DFT results

Formula, Symmetry, System, Functional, ΔE relative to the P3m1 ordered structure (38% unlike pairs) [meV/atom]
GaAlP2, "P3m1, trigonal", "P3m1 configuration, 12% heteroatomic pairs", GFN1-xTB (tight binding), 18.32